First-principles data

Task: estimate the r²SCAN result for Rb2S2Se6Zr5 (space group P-3m1, #164).
Answer: mass density 5.32 g/cm^3, E_hull (compound itself excluded from the hull) 118 meV per atom, cohesive energy 4.97 eV per atom and Fermi-level density of states 0.48 per eV per atom

In experiments on BaO (Fm-3m), the cohesive energy is 983 kJ/mol (298 K, standard enthalpy of atomisation). In experiments on BaO (halite type, Fm-3m), the density is 6.02 g/cm³.
Q: What does r²SCAN+rVV10 give for NiAs-type BaO (space group P6_3/mmc, #194)?
A: The mass density is 6.11 g/cm^3 and the cohesive energy is 5.25 eV per atom.